Q: What does PBEsol ΔSCF on r²SCAN+rVV10 geometries give for a C atom (bonded to H and 2 O, and to O of the surface) of intact adsorbed HCOOH on bare bixbyite Y2O3(111) (coverage 0.52 per nm²) (remark: not checked against measurements; at best metastable, as a reacted form is lower)?
A: The C 1s XPS chemical shift with respect to C bound to H and 2 O in gas-phase HCOOH is -2.27 eV.

Task: estimate the PBEsol result for the band of the scissor of CH2 bonded to C and N (mixed with the antisymmetric deformation of CH3 bonded to C; 3 modes per cell) at the reacting site after the step Ge-H* + Hf(NEtMe)4 → Ge-Hf(NEtMe)3* + HNEtMe on Ge(100)-(2×1), with one H on each dimer atom (1.3 nm² cell) (remark: not checked against measurements; the product may have lower forms).
Answer: infrared intensity I$_⊥$ (per cell, field perpendicular to the surface plane) 0.9 km/mol

Task: estimate the ωB97M-V/SMD//B3LYP-D4 with no outer waters result for the displacement of 2 H$_2$O from aqueous [Fe(C$_2$O$_4$)(H$_2$O)$_4$] by C$_2$O$_4$²⁻ to form [Fe(C$_2$O$_4$)$_2$(H$_2$O)$_2$]²⁻ (ligand, in any protonation state: oxalate) (remark: this method missed its lab check; the method's mean absolute error on like measurements is 9.3 log units).
Answer: log stability constant (log₁₀ K) at 25 °C 10.3 and standard free energy of reaction (ΔG°_r, 25 °C) -58.6 kJ/mol

Q: What does rev-vdW-DF2//r²SCAN+rVV10 give for the reaction NH2* → NH* + H* (decomposition of an adsorbed fragment; the group's H moves to a surface C atom that is bonded to its site) at two bonded surface atoms (C-NH2 and bare C) on otherwise H-covered diamond(110) (1.07 nm² cell) (remark: r2SCAN+rVV10 missed its lab check on barriers)?
A: The energy barrier is 1.56 eV and the reverse activation energy is 1.57 eV.

Q: What does PBEsol on rescaled r²SCAN geometries give for a free-standing 1.09 nm thick (0001) film of TaSi2 (P6222) (5 atomic layers)?
A: The Fermi-level DOS per atom is 0.755 states/(eV atom).

Task: estimate the rev-vdW-DF2 result for the reaction CoCp(CO)2(g) + 5/2 SiH2I2(g) → CoSi2(s) + CpH(g) + 1/2 SiI2(g) + 2 CO(g) + 4 HI(g) (remark: this method missed its lab check, putting depositions too far uphill).
Answer: ΔE$_{el}$ for the reaction 3.25 eV, reaction Gibbs energy at 200 °C with all gaseous species at partial pressures of 1 bar 0.53 eV, reaction Gibbs energy at 300 °C with all gaseous species at partial pressures of 1 bar 0.02 eV and reaction Gibbs energy at 400 °C with all gaseous species at partial pressures of 1 bar -0.49 eV

Q: What does transition-state theory with Eckart tunneling on PBE0-D3(BJ)//ωB97X-D3(BJ) give for the gas-phase abstraction Ni(Me-amd)2 + H → Ni(CH3NC(CH2)NCH3)(Me-amd) + H2 (Me-amd: N,N'-dimethylacetamidinate) (remark: not checked against measurements)?
A: The log₁₀[k$_∞$(100 °C)/(cm³ molec⁻¹ s⁻¹)] is -13.0, the log₁₀[k$_∞$(200 °C)/(cm³ molec⁻¹ s⁻¹)] is -12.5, the log₁₀[k$_∞$(300 °C)/(cm³ molec⁻¹ s⁻¹)] is -12.2 and the log₁₀[k$_∞$(400 °C)/(cm³ molec⁻¹ s⁻¹)] is -11.9.

Q: What does HSE06 give for Zr$_{Al}$–O$_{N}$ in AlN (charge 0, spin 1, about Cs symmetry, nucleus: Al with 1 O at 1.82 Å and 3 N at 1.85 to 1.88 Å, 3.21 Å from the atom with the most spin, mean of 2 alike) (remark: the ground state is unsure; the isotropic part lacks core polarization)?
A: The ²⁷Al principal hyperfine constant A$_{ii}$ (smallest in magnitude) is 4.27 MHz, the ²⁷Al principal hyperfine constant A$_{ii}$ (middle in magnitude) is 4.99 MHz and the ²⁷Al principal hyperfine constant A$_{ii}$ (largest in magnitude) is 6.11 MHz.

Q: What does r2SCAN give for the Sc$_{Be}$ defect in α-BeO (remark: may be far off, from a poor partition)?
A: The scandium Bader net charge at a total defect charge of +1 is 2.01 e, the scandium Bader net charge at a total defect charge of 0 is 1.53 e, the scandium Bader net charge at a total defect charge of -1 is 1.11 e, the scandium Bader net charge at a total defect charge of -2 is 1.29 e and the scandium Bader net charge at a total defect charge of -3 is 1.38 e.

Task: estimate the DD-RSH-CAM result for the F$_{Sb}$ defect in AlGaSb$_2$ (P-4m2) (an ordered alloy) (remark: this charge state isn't settled).
Answer: shortest F–Al bond length, q = +2 1.88 angstrom, fluorine displacement from the lattice site in the +2 charge state 1.13 angstrom, shortest F–Al bond length, q = 0 1.87 angstrom, fluorine displacement from the lattice site in the 0 charge state 1.42 angstrom, shortest F–Al bond length, q = -2 1.78 angstrom and fluorine displacement from the lattice site in the -2 charge state 1.39 angstrom

Task: estimate the HSE06 result for a single Mo-for-W substitution in a freestanding 2H-WS$_2$ monolayer strained in plane to ε$_{xx}$ = ε$_{yy}$ = +2% (remark: a lower bound, as the guest's own compounds aren't counted; not checked against measurements).
Answer: formation energy in charge state 0, W-rich conditions, with Mo in equilibrium with bcc Mo -0.20 eV and formation energy in charge state 0, S-rich conditions, with Mo in equilibrium with bcc Mo -2.90 eV

Q: What does r²SCAN molecular dynamics give for the recoil ejection of HfCl3 from the surface of a-HfO$_2$ dosed with 5.0 HCl per nm², starting from the bare surface (kick along the outward normal to the group HfCl3 as a whole with ligands that it shared with its neighbours, which has 3 Hf-O and 2 Cl-Hf bonds to the surface and whose Hf lies 2.27 Å below the highest atom, 1.19 nm² cell at 0 K, one trajectory after a recoil of 11.77 eV, the departing fragment being the kicked atoms with any ligands that hung on them, less any that have broken away) (remark: may be off, as the trajectory didn't conserve energy well; a learned potential made the glass)?
A: The surface-ward force on the departing fragment at 231.97 fs is -1.58 eV/Å, the surface-ward force on the departing fragment at 280.81 fs is 0.88 eV/Å and the surface-ward force on the departing fragment at 336.7 fs is 0.22 eV/Å.